Calculations on the reaction Ru(acac)2(CO)2* → Ru(acac)(CO)2* + acac* on Ru(0001) precovered with 5.0 CH3 per nm² (1.59 nm² cell, acac: acetylacetonate) with harmonic transition-state theory on rev-vdW-DF2 (remark: this method missed its lab check on clean surfaces' barriers; any barrier to entering the layer is left out; may be too fast, as any rise to the separated fragments isn't counted) yield a log10 γ (reaction probability per gas-phase collision with the surface, no blocking by the layer, 300 °C) of -6.9.